First-principles data

compound  symmetry  theory  result
PrNiSi2  Cmcm  r²SCAN  average Bader charge of Pr 1.50 e; average Bader charge of Ni -0.80 e; average Bader charge of Si -0.35 e
hexagonal Ti2CBi  #194  r²SCAN  per-atom electron population of the occupied Ti(3d) states 2.9; titanium 3d band centre (filled states only, Fermi level at zero) -2.48 eV; per-atom electron population of the occupied C(2p) states 3.4; carbon 2p band centre (filled states only, Fermi level at zero) -3.66 eV; per-atom electron population of the occupied Bi(6s) states 1.8; bismuth 6s band centre (filled states only, Fermi level at zero) -11.76 eV